Calculated properties

Within MS-PBEl, hexagonal Co5Al (P-62m) (+2% biaxial strain in the (0001) plane) is found to have a magnetic moment of 1.34 μB/atom.
Within DFT-PBEsol, monoclinic Sn3SeTe2 (C2/c) (-0.8% biaxial strain in the (001) plane) is found to have an average volume per atom of 29.2 Å³ per atom.
Within DFT-r2SCAN, orthorhombic Cd3BaO4 (Cmmm) is found to have a density ρ of 7.474 g/cm^3, a mean NN distance of 2.404 Å, an a-axis length of 6.945 Å, a b-axis lattice constant of 9.840 Å, a length of lattice vector c of 3.501 Å and an avg. NN distance at the Ba site (6 neighbors) of 2.585 Å.
Hf3MnPd12 (P4/mmm) (+1.5% shear strain between [001] and [110]) was studied in DFT-PBEsol, where its near-Fermi-level density of states (DOS, window half-width ≈ 0.4 eV) equals 0.373 states/eV per atom, its degree of spin polarisation around EF equals 14.77 %, its strain energy per atom equals 1.238 meV atom⁻¹ and its shearing stress (τ) equals 1.738 GPa.